Computed values

When a Cl atom (in Cl3Ge; bonded to Ge; one of 3 alike) of reacted GeCl4 (split into Cl3Ge (on Si) and Cl (on Si)) on Si(100)-(2×1), with one H on each dimer atom (coverage 0.85 per nm²) is calculated with r2SCAN+rVV10 (remark: other products may be lower), the length of the Cl–Ge bond is 2.15 Å and the height relative to the topmost heavy atom of the surface before adsorption is 3.2 Å.
When a Cl atom (in Cl2Ge; bonded to Ge) of reacted GeCl4 (split into Cl2Ge (on O and Ru) and 2 × Cl (on Ru)) on Ru(0001) with one hcp-bound O atom per four top-layer Ru atoms (2×2 periodicity) (adsorbed at a surface density of 0.99 × 10¹⁴ per cm²) is calculated with r2SCAN+rVV10 (remark: other products may be lower), the length of the Cl–Ge bond is 2.14 Å and the height relative to the topmost heavy atom of the surface before adsorption is 3.0 Å.
When a Cl atom (bonded to Ge of the surface) of reacted ClF3 (split into Cl (on Ge) and 3 × F (on Ge)) on clean (100) surface of germanium with p(2×2) ordering of buckled dimers (adsorbed at a surface density of 0.78 × 10¹⁴ per cm²) is calculated with r2SCAN+rVV10 (remark: other products may be lower), the chlorine–germanium bond distance to the surface is 2.17 Å and the height relative to the topmost heavy atom of the surface before adsorption is 1.6 Å.